Calculations on tungsten(IV) telluride (WTe₂) (No. 187) with optB86b-vdW yield a net moment of 0.00 μB/atom.